- orthorhombic SrAg2GeS4 in No. 31, (010) surface plane, film 13.0 angstroms in thickness: r2SCAN+rVV10 electron affinity 3.80 eV
- Eu5Pd2 in C2/c: DFT (r2SCAN) (remark: doubtful: it includes the strain energy of another functional's geometry) formation energy -0.50 eV per atom
- trigonal Hf3NbS8 in No. 164, substitutional bromine on the sulfur site (site 3 of 4), 1 of 24 replaced: vdW-DF3-opt2 density of states within about 0.4 eV of the Fermi level 0.327 states/eV per atom
- tetragonal Y2Pd2Al in No. 127, (101) surface plane, film 11.7 angstroms in thickness: DFT (PBEsol) density of states within about 0.2 eV of the Fermi level 0.665 states/eV per atom
- tetragonal LiCuAg2Cl4 in No. 121: PET-OMAD-S (machine-learned potential) elastic Debye temperature 102.8 K
- tetragonal TiTa in No. 123, (101) surface plane, film 10.3 angstroms in thickness: PET-OMAD-S (machine-learned potential) surface energy 2.43 J/m²
- rhombohedral AlNbC2 in No. 166, (11-20) surface plane, film 9.3 angstroms in thickness: DFT (r2SCAN) mean distance to the nearest neighbour 2.076 Å, distance between the film's outermost nuclei 7.789 Å, shortest distance between two atoms 2.018 Å
- monoclinic SnPtS2Se2 in No. 8, two-dimensional crystal, 2-layer-thick film: TASK (remark: doubtful) ionization potential 5.28 eV